Crystal  System  Theory  Remark  Passivation reaction energy relative to F2 molecules, with the Fermi level at Si0.75Ge0.25 midgap (negative if exothermic) [eV]  Passivation energy E_pass (HF in, 1/2 H2 out, negative = exothermic) at midgap Fermi level of Si0.75Ge0.25 [eV]
Si dangling bond (backed by two Si and one Ge) with added F near the interface of nitrided SiO2 on Si0.75Ge0.25(110) strained to Si  within Si0.75Ge0.25, 1.0 Å from interface no. 2  r2SCAN  one site in one model; the site was built around H, so may be tight; a lower structure may be missing; not checked against measurements  -4.88  -2.06